formula & space group & functional & remark & formation energy [eV/atom] \\
\hline
InNiO$_{3}$ & Pnma, #62 & DFT (r2SCAN) & - & -1.41 \\
Sc$_{2}$IrNi$_{2}$Pt & C2/m, #12 & DFT (PBEsol) & - & -0.76 \\
La$_{2}$Ni & C2/m, #12 & DFT (r2SCAN) & doubtful: it relaxed to a cell whose proportions differ from the given one's by over 8% & -0.19 \\
PbSnPo2 & R-3m & BEEF-vdW & doubtful: it includes the strain energy of another functional's geometry & -0.21 \\
Ir$_{2}$Sn$_{3}$ & C2/c, #15 & r2SCAN+rVV10 & doubtful: it includes the strain energy of another functional's geometry & -0.24 \\
SrGeSe$_{3}$ & C2/m, #12 & DFT (r2SCAN) & - & -1.08 \\
Sc$_{2}$Pd$_{2}$Sn & P4/mbm, #127 & SevenNet-0 (machine-learned potential) & - & -0.91 \\
Sr$_{3}$IrN$_{3}$ & P6$_{3}$/m, #176 & DFT (LDA) & doubtful: it includes the strain energy of another functional's geometry & -0.99 \\
MgLaCu$_{2}$Al & I-4m2, #119 & PET-OMat-S (machine-learned potential) & - & -0.26 \\
LaRuIrGa2 & I-4m2 & MACE-MPA-0 (machine-learned potential) & - & -0.61 \\
SrMg2PtGa & I4mm & SevenNet-0 (machine-learned potential) & - & -0.58 \\
tetragonal scheelite bismuth vanadium tetraoxide & - & r2SCAN+rVV10 & - & -2.17 \\
MnPt$_{2}$Pd$_{6}$ & C2/m, #12 & DFT (PBEsol) & not the ground state & -0.12 \\
Zr$_{5}$ScSn$_{2}$ & I4/mmm, #139 & DFT (PBEsol) & - & -0.44 \\
Sn2Si5GeC2 & Cm & BLYP & doubtful: it includes the strain energy of another functional's geometry & 0.43 \\
Nb$_{3}$Al$_{2}$C & P4$_{1}$32, #213 & hybrid DFT (HSE06) & doubtful: it includes the strain energy of another functional's geometry & -0.62 \\